Formula	Symmetry	System	Method	Remark	Hole mass (harmonic mean over directions) [m_e]
NaS	Cmce	-	HSE03	doubtful	1.517
AuGaSe2	Ibam	-	mTASK	doubtful	0.385
Cl3F3GeSi	C2/m	under an applied pressure of 2 GPa	r²SCAN+D3(BJ)	-	1.405
Cd3Mg2S4Te	R3m	-	DFT (PBEsol)	doubtful: the gap is so narrow that the bands may be inverted	0.394
Br4CaNa2	I4/mmm	-	rMS-RPBEl	-	2.049
Pb7STe6	C2/m	(001) plane strained biaxially by +0.5%	DFT (PBEsol)	doubtful	0.111
N2OScTa	P4mm	-	HSE06 hybrid DFT	doubtful	0.585
C12H4I4Te2S4	P-1	-	r²SCAN+D3(BJ)	doubtful	0.758